Simulation summary

[BEEF-vdW] hexagonal MnCuGa [P-6m2, hexagonal]: electronic density of states near the Fermi level (within about 0.2 eV) = 0.484 states/eV per atom, average Fermi velocity = 4.623 10⁵ m/s, degree of spin polarisation around E_F = -25.17 %, largest atomic spin magnetic moment = 2.985 μB
[PBEsol] Ca2Pd2Bi [C2/c], (100) surface, 4.9 Å film (remark: doubtful): electronic density of states near the Fermi level (within about 0.2 eV) = 0.588 states/eV per atom
[HSE06] tetragonal Ti3Ag [P4/nmm, tetragonal], (1 0 0) facet, d_slab = 4.3 Å (remark: doubtful: the cell's symmetry or starting geometry may have kept it from a lower structure): electronic density of states near the Fermi level (within about 0.2 eV) = 0.673 states/eV per atom
[r2SCAN] hexagonal V2AlN [P63/mmc, hexagonal], (11-20) facet, d_slab = 5.7 Å: electronic density of states near the Fermi level (within about 0.2 eV) = 0.866 states/eV per atom
[r2SCAN] GeSiCSn [Pmm2], (010) surface, 13.2 Å film: electronic density of states near the Fermi level (within about 0.2 eV) = 0.193 states/eV per atom
[r2SCAN] trigonal SrCaAu2Ga2 [P-3m1, trigonal], (11-20) facet, d_slab = 6.8 Å: electronic density of states near the Fermi level (within about 0.2 eV) = 0.726 states/eV per atom
[HSE06] Y5GeTe4, slab model of the (001) surface, thickness: approx. 9 Å: electronic density of states near the Fermi level (within about 0.2 eV) = 0.376 states/eV per atom
[HSE06] tetragonal VPdAu [I4mm, tetragonal]: electronic density of states near the Fermi level (within about 0.2 eV) = 0.751 states/eV per atom, average Fermi velocity = 4.138 10⁵ m/s